DFT results

Q: What does r2SCAN give for IrPdCuAl (F-43m) (uniaxial [110] strain of +1%)?
A: The electronic density of states near the Fermi level (within about 0.2 eV) is 0.355 states/eV per atom, the average Fermi velocity is 5.739 10⁵ m/s, the energy relative to the unstrained structure is 0.902 meV per atom and the stress along the uniaxial loading direction (positive for tension) is 2.213 GPa.

Q: What does HSE06 give for Li₅Cu₃ (P4/mmm) (constrained to the Au₅Cu₃ lattice)?
A: The electronic density of states near the Fermi level (within about 0.2 eV) is 0.319 states/eV per atom.